Calculated properties

LAK on r2SCAN geometries predicts that an O atom (bonded to 1 In, 1 Ga and 1 Zn; 2.49 Å from the defect) at an O vacancy holding two H (charge 0; as two H on metals; the missing O was bonded to 1 Ga and 2 Zn; nearest metals Zn at 1.7 Å, Ga at 2.2 Å, Zn at 2.6 Å, Zn at 3.3 Å and Ga at 3.7 Å) in reduced-density amorphous InGaZnO4 (ρ = 5.53 g cm⁻³) (remark: such values missed their lab check; a learned potential made the glass; includes a lasting rearrangement of the glass) has a C_Q(¹⁷O) of 5.33 MHz.
HSE06 on r2SCAN geometries gives an O atom (bonded to 2 In and 2 Zn at 2.02 to 2.23 Å) in amorphous 1:1:2 indium-gallium-zinc oxide (quenched sample no. 4, free of defects) (remark: such values missed their lab check; a learned potential made the glass; the sign means little, as η is near 1) a C_Q(¹⁷O) of -1.91 MHz.